First-principles data

amorphous-phase InGaZnO₄, Zn atom (bonded to 4 O; 3.15 Å from the defect) at an O vacancy (charge 0; the missing O was bonded to 2 In, 1 Ga and 1 Zn; nearest metals In at 1.8 Å, Zn at 1.9 Å, Ga at 2.2 Å, In at 2.7 Å and Zn at 3.2 Å); r²SCAN (remark: not checked against measurements; a learned potential made the glass; with the core hole its sign may differ); initial-state Zn 1s core-level binding energy shift relative to the Zn average in the defect-free film: 0.06 eV; ΔE_B(Zn 1s, initial state) with respect to the same site in the defect-free cell: 0.14 eV